Calculated properties

According to PBE, the rhombohedral InGaPAs (11-20) surface (R3m, No. 160) (6.2 Å film) has an ionization potential of 5.13 eV.
According to HSE06, the laurionite-type HPbOBr (100) surface (10.9 Å film) has an ionization potential of 7.22 eV.
According to PBE, the rhombohedral InGaPSb (11-20) surface (R3m, No. 160) (6.4 Å film) has an ionization potential of 4.88 eV.
At the r2SCAN level, the trigonal SrAlSnH (11-20) surface (P3m1, No. 156) (4.5 Å film) shows an ionization potential of 3.85 eV.
According to PW91, an ultrathin sheet of MoPBr (remark: doubtful) has an ionization potential of 3.53 eV.
According to rVV10, an ultrathin sheet of orthorhombic MgSn5O6 (Pmm2, No. 25) (2 layers) (remark: doubtful) has an ionization potential of 4.83 eV.
At the HSE06@PBE level, the monoclinic InGaS3 (001) surface (C2/m, No. 12) (7.0 Å film) (remark: doubtful: a label or description may not fit the structure that was computed) shows an ionization potential of 6.43 eV.
According to PBEsol, the α-LiGaO2 (11-20) surface (R-3m, No. 166) (8.7 Å film) has an ionization potential of 5.91 eV.
According to PBE, the monoclinic ordered Hf0.5Ti0.5O2 (010) surface (Pc, No. 7) (14.2 Å film) has an ionization potential of 7.49 eV.
According to PBEsol, the (100) surface of KAgTe (P4/nmm) (7.1 Å film) has an ionization potential of 3.69 eV.
At the r2SCAN level, the cotunnite-type SrH2 (001) surface (10.8 Å film) shows an ionization potential of 4.58 eV.
At the PBEsol level, the t-ZrO2 (100) surface (3.6 Å film) shows an ionization potential of 6.16 eV.